Calculated properties

Ta2Ag3 (I4/mmm)
functional: MACE-MPA-0 (machine-learned potential)
elastic stiffness c11: 224.6 GPa
elastic stiffness c12: 93.46 GPa
elastic stiffness c13: 103.7 GPa
elastic stiffness c33: 156.7 GPa
elastic stiffness c44: 58.92 GPa

CuSn2 (Fm-3m, cubic), using the IrSn2 cell parameters
functional: PET-MAD-S 1.6 (machine-learned potential)
elastic stiffness c11: 124.0 GPa
elastic stiffness c12: 56.89 GPa
elastic stiffness c44: -1.78 GPa

UAuP2 (I4/mmm, tetragonal)
functional: PET-OMat-S (machine-learned potential)
elastic stiffness c11: 81.79 GPa
elastic stiffness c12: 199.9 GPa
elastic stiffness c13: 85.78 GPa
elastic stiffness c33: 141.0 GPa
elastic stiffness c44: 0.57 GPa

GdNiSn4Ge2 (R-3m, rhombohedral)
functional: MACE-MPA-0 (machine-learned potential)
elastic stiffness c11: 62.92 GPa
elastic stiffness c12: 68.60 GPa
elastic stiffness c13: 46.38 GPa
elastic stiffness c33: 63.63 GPa
elastic stiffness c44: 25.66 GPa

Pd9AuSn2 (P-3m1, trigonal)
functional: MACE-MPA-0 (machine-learned potential)
elastic stiffness c11: 222.9 GPa
elastic stiffness c12: 126.3 GPa
elastic stiffness c13: 94.18 GPa
elastic stiffness c33: 262.9 GPa
elastic stiffness c44: 18.65 GPa

NbOs3 (Pm-3m)
functional: HSE
remark: doubtful
elastic stiffness c11: 573.1 GPa

NiSn (Pm-3m, cubic)
functional: CHGNet 0.3.0 (machine-learned potential)
elastic stiffness c11: 81.59 GPa
elastic stiffness c12: 74.23 GPa
elastic stiffness c13: 75.96 GPa
elastic stiffness c33: 73.94 GPa
elastic stiffness c44: -20.27 GPa

ZrMoSi2C4 (P3m1)
functional: GGA-PBEsol
remark: doubtful: the cell is unstable against strain in DFT
elastic stiffness c11: 311.0 GPa
elastic stiffness c12: 123.6 GPa
elastic stiffness c13: 124.7 GPa
elastic stiffness c33: 354.3 GPa
elastic stiffness c44: -30.82 GPa

WRu (Pm-3m, cubic)
functional: HSE
remark: doubtful: the cell is unstable against strain in DFT
elastic stiffness c11: 199.0 GPa
elastic stiffness c12: 353.2 GPa
elastic stiffness c44: 120.8 GPa

face-centered cubic tantalum metal
functional: r²SCAN
remark: doubtful: the cell is unstable against strain in DFT
elastic stiffness c11: 134.2 GPa
elastic stiffness c12: 232.2 GPa
elastic stiffness c44: 83.14 GPa

ZrRhAs (P4/nmm, tetragonal)
functional: PET-OMat-S (machine-learned potential)
elastic stiffness c11: 109.8 GPa
elastic stiffness c12: 148.9 GPa
elastic stiffness c13: 80.05 GPa
elastic stiffness c33: 175.3 GPa
elastic stiffness c44: 16.53 GPa

Ta8Si (I4/mmm, tetragonal)
functional: GGA-PBEsol
remark: doubtful: the cell is unstable against strain in DFT
elastic stiffness c11: 194.6 GPa
elastic stiffness c12: 262.3 GPa
elastic stiffness c13: 168.0 GPa
elastic stiffness c33: 272.9 GPa
elastic stiffness c44: 89.75 GPa